{"compound": "ilmenite NiTiO3", "space_group": "R-3", "method": "r2SCAN+DMFT at 600 K, paramagnetic", "largest instantaneous local magnetic moment along one axis from DMFT [μB]": 1.89, "largest persistent on-site moment along one axis in the paramagnetic DMFT solution [μB]": 1.85, "DMFT gap in the paramagnetic phase [eV]": 3.6}
{"compound": "F₆FeIn", "space_group": "R-3", "method": "PBEsol+DMFT at 600 K, paramagnetic", "largest instantaneous local magnetic moment along one axis from DMFT [μB]": 4.83, "largest persistent on-site moment along one axis in the paramagnetic DMFT solution [μB]": 4.81, "paramagnetic bandgap E_g calculated with DMFT [eV]": 6.54}
{"compound": "CoO₇Si₂Sr₂", "space_group": "C2/c", "method": "PBEsol+DMFT at 600 K, paramagnetic", "largest instantaneous local magnetic moment along one axis from DMFT [μB]": 2.89, "largest persistent on-site moment along one axis in the paramagnetic DMFT solution [μB]": 2.90, "paramagnetic bandgap E_g calculated with DMFT [eV]": 4.63}
{"compound": "Dy2V2O7", "space_group": "Fd-3m", "method": "PBEsol+DMFT at 600 K, paramagnetic", "remark": "4f moments left out; 4f levels left out", "largest instantaneous local magnetic moment along one axis from DMFT [μB]": 1.52, "largest persistent on-site moment along one axis in the paramagnetic DMFT solution [μB]": 0.99, "paramagnetic bandgap E_g calculated with DMFT [eV]": 0.3}
{"compound": "Cs2V4O9", "space_group": "I-42d", "method": "r2SCAN+DMFT at 600 K, paramagnetic", "largest instantaneous local magnetic moment along one axis from DMFT [μB]": 1.58, "largest persistent on-site moment along one axis in the paramagnetic DMFT solution [μB]": 0.98}
{"compound": "Fe2O(PO4)", "space_group": "C2/c", "method": "PBEsol+DMFT at 600 K, paramagnetic", "largest instantaneous local magnetic moment along one axis from DMFT [μB]": 4.79, "largest persistent on-site moment along one axis in the paramagnetic DMFT solution [μB]": 4.80}
{"compound": "FeGaMgO₄", "space_group": "Imma", "method": "PBEsol+DMFT at 600 K, paramagnetic", "largest instantaneous local magnetic moment along one axis from DMFT [μB]": 4.75, "largest persistent on-site moment along one axis in the paramagnetic DMFT solution [μB]": 4.73, "paramagnetic bandgap E_g calculated with DMFT [eV]": 3.9}
{"compound": "CuO₂Sr", "space_group": "Cmcm", "method": "r2SCAN+DMFT at 600 K, paramagnetic", "largest instantaneous local magnetic moment along one axis from DMFT [μB]": 0.92, "largest persistent on-site moment along one axis in the paramagnetic DMFT solution [μB]": 0.80}
{"compound": "O₉TiV₃", "space_group": "Cc", "method": "PBEsol+DMFT at 600 K, paramagnetic", "largest instantaneous local magnetic moment along one axis from DMFT [μB]": 1.58, "largest persistent on-site moment along one axis in the paramagnetic DMFT solution [μB]": 0.81, "paramagnetic bandgap E_g calculated with DMFT [eV]": 0.22}
{"compound": "CaMo₂O₄", "space_group": "Fd-3m", "method": "PBEsol+DMFT at 600 K, paramagnetic", "largest instantaneous local magnetic moment along one axis from DMFT [μB]": 2.89, "largest persistent on-site moment along one axis in the paramagnetic DMFT solution [μB]": 2.71, "paramagnetic bandgap E_g calculated with DMFT [eV]": 1.5}
{"compound": "Cs₄F₁₀Ni₃", "space_group": "Cmce", "method": "r2SCAN+DMFT at 600 K, paramagnetic", "largest instantaneous local magnetic moment along one axis from DMFT [μB]": 1.95, "largest persistent on-site moment along one axis in the paramagnetic DMFT solution [μB]": 1.94, "paramagnetic bandgap E_g calculated with DMFT [eV]": 7.29}
{"compound": "Cs₂Mn₃S₄", "space_group": "Ibam", "method": "r2SCAN+DMFT at 600 K, paramagnetic", "largest instantaneous local magnetic moment along one axis from DMFT [μB]": 4.74, "largest persistent on-site moment along one axis in the paramagnetic DMFT solution [μB]": 4.72, "paramagnetic bandgap E_g calculated with DMFT [eV]": 3.01}
{"compound": "1T-Li₂NiO₂", "method": "r2SCAN+DMFT at 600 K, paramagnetic", "largest instantaneous local magnetic moment along one axis from DMFT [μB]": 1.92, "largest persistent on-site moment along one axis in the paramagnetic DMFT solution [μB]": 1.89, "paramagnetic bandgap E_g calculated with DMFT [eV]": 6.2}
{"compound": "tetragonal Ca₃Ge₃Mn₂O₁₂ garnet", "method": "PBEsol+DMFT at 600 K, paramagnetic", "largest instantaneous local magnetic moment along one axis from DMFT [μB]": 3.98, "largest persistent on-site moment along one axis in the paramagnetic DMFT solution [μB]": 3.91, "paramagnetic bandgap E_g calculated with DMFT [eV]": 1.67}
{"compound": "CoTi2O5", "space_group": "Cmcm", "method": "r2SCAN+DMFT at 600 K, paramagnetic", "largest instantaneous local magnetic moment along one axis from DMFT [μB]": 2.87, "largest persistent on-site moment along one axis in the paramagnetic DMFT solution [μB]": 2.84, "paramagnetic bandgap E_g calculated with DMFT [eV]": 2.68}
{"compound": "perovskite GdO₃V", "method": "PBEsol+DMFT at 600 K, paramagnetic", "largest instantaneous local magnetic moment along one axis from DMFT [μB]": 2.14, "largest persistent on-site moment along one axis in the paramagnetic DMFT solution [μB]": 1.92, "paramagnetic bandgap E_g calculated with DMFT [eV]": 0.97}
{"compound": "LaAg3Ni4O12", "space_group": "Im-3", "method": "r2SCAN+DMFT at 600 K, paramagnetic", "largest instantaneous local magnetic moment along one axis from DMFT [μB]": 1.35, "largest persistent on-site moment along one axis in the paramagnetic DMFT solution [μB]": 0.58, "DMFT gap in the paramagnetic phase [eV]": 0.0}
{"compound": "Ca2MnO4", "space_group": "I4/mmm", "method": "PBEsol+DMFT at 600 K, paramagnetic", "largest instantaneous local magnetic moment along one axis from DMFT [μB]": 3.10, "largest persistent on-site moment along one axis in the paramagnetic DMFT solution [μB]": 2.89, "DMFT gap in the paramagnetic phase [eV]": 1.6}
{"compound": "AlO₃V", "space_group": "R-3", "method": "PBEsol+DMFT at 600 K, paramagnetic", "largest instantaneous local magnetic moment along one axis from DMFT [μB]": 2.15, "largest persistent on-site moment along one axis in the paramagnetic DMFT solution [μB]": 1.93, "paramagnetic bandgap E_g calculated with DMFT [eV]": 0.73}
{"compound": "angelellite (Fe4O3(AsO4)2)", "space_group": "P-1", "method": "PBEsol+DMFT at 600 K, paramagnetic", "largest instantaneous local magnetic moment along one axis from DMFT [μB]": 4.75, "largest persistent on-site moment along one axis in the paramagnetic DMFT solution [μB]": 4.73, "paramagnetic bandgap E_g calculated with DMFT [eV]": 3.7}
{"compound": "fresnoite-type Cs₂O₈V₃", "method": "PBEsol+DMFT at 600 K, paramagnetic", "largest instantaneous local magnetic moment along one axis from DMFT [μB]": 1.62, "largest persistent on-site moment along one axis in the paramagnetic DMFT solution [μB]": 0.96, "paramagnetic bandgap E_g calculated with DMFT [eV]": 1.06}
{"compound": "CrMg₂S₈Sc₃", "space_group": "R-3m", "method": "r2SCAN+DMFT at 600 K, paramagnetic", "largest instantaneous local magnetic moment along one axis from DMFT [μB]": 3.29, "largest persistent on-site moment along one axis in the paramagnetic DMFT solution [μB]": 3.09, "paramagnetic bandgap E_g calculated with DMFT [eV]": 1.97}
{"compound": "Fe₂O₅Sr₃", "space_group": "Immm", "method": "PBEsol+DMFT at 600 K, paramagnetic", "largest instantaneous local magnetic moment along one axis from DMFT [μB]": 3.86, "largest persistent on-site moment along one axis in the paramagnetic DMFT solution [μB]": 3.80, "paramagnetic bandgap E_g calculated with DMFT [eV]": 1.5}
{"compound": "β-Ni₂O₇P₂", "method": "PBEsol+DMFT at 600 K, paramagnetic", "largest instantaneous local magnetic moment along one axis from DMFT [μB]": 1.93, "largest persistent on-site moment along one axis in the paramagnetic DMFT solution [μB]": 1.90, "paramagnetic bandgap E_g calculated with DMFT [eV]": 6.0}